{"formula": "Cs2MgPbS4", "sg": "I-42m", "xc": "SevenNet-l3i5 (machine-learned potential)", "average volume per atom [Å^3/atom]": 32.5}
{"formula": "HfAl5", "sg": "Cmmm, No. 65", "case": "+2% strain along the [001] axis, no transverse cell relaxation", "xc": "HSE06", "remark": "without LO-TO splitting", "highest-frequency Γ mode without LO–TO splitting [cm-1]": 310}